We ran r2SCAN meta-GGA on a Zn atom (bonded to 4 O at 1.93 to 2.16 Å) in a-InGaZnO$_{4}$ (cooling rate 270 K/ps) (no defects, quench #1) (remark: such values missed their lab check; a learned potential made the glass; the sign means little, as η is near 1) and found that its C_Q (e²qQ/h) of ⁶⁷Zn is -31.0 MHz and its quadrupolar asymmetry is 1.
We ran PBEsol ΔSCF on r²SCAN+rVV10 geometries on an N atom (in C12H34N4Zr; bonded to 2 C and Zr; one of 2 alike) of reacted Zr(NEtMe)4 (turned into C12H34N4Zr (with H2 from the slab, on O)) on amorphous SiO2 with 4.1 OH per nm² (coverage 0.69 per nm²) (remark: not checked against measurements; one small patch, and a learned potential made the glass; the surface is metastable, as it has a lower form; other products may be lower) and found that its shift in nitrogen 1s binding energy from that of nitrogen bonded to 2 C and Zr in gaseous tetrakis(ethylmethylamino)zirconium is 1.11 eV.
We ran harmonic transition-state theory on RPBE//rev-vdW-DF2 on the reaction CH3CH(CH3)CH2CH(CH3)CH3* → CH3CH(CH3)CH2C(CH3)CH3* + H* on Ru(10-15) and found that its log10 of the reverse reaction rate per site in s⁻¹ at unit coverages and 300 °C is 7.1 and its common logarithm of the reaction probability per molecule striking the surface from the gas at 300 °C is -13.3.
When the point defect $\mathrm{Au_{Hf}}$ in monoclinic hafnium(IV) oxide (net magnetization 1 μB (q = 0), 0 μB (q = -1)) is calculated with HISS (remark: one charge is never the lowest (negative U); the host also self-traps holes; such values missed their lab check), the photon energy of vertical emission on hole capture at charge -1, if radiative is 0.26 eV and the vertical hole photoionization energy of the defect in charge state 0 is 3.23 eV.